{"compound": "β-AlGaO₃", "space_group": "#12", "system": "biaxial ε_∥ = +1.2%, (010) plane", "method": "MACE-MPA-0+D3(BJ) (machine-learned potential)", "remark": "without LO-TO splitting", "top optical phonon [cm-1]": 755}
{"compound": "TiMoAlC", "space_group": "P-3m1", "system": "+1% biaxial strain in the (0001) plane", "method": "PET-OMat-S (machine-learned potential)", "remark": "without LO-TO splitting", "top optical phonon [cm-1]": 642}
{"compound": "ScInN₂", "space_group": "#8", "method": "PET-OMAD-S (machine-learned potential)", "remark": "without LO-TO splitting", "top optical phonon [cm-1]": 602}
{"compound": "CuRh", "space_group": "#187", "method": "DFT (PBE)", "remark": "without LO-TO splitting", "top optical phonon [cm-1]": 244}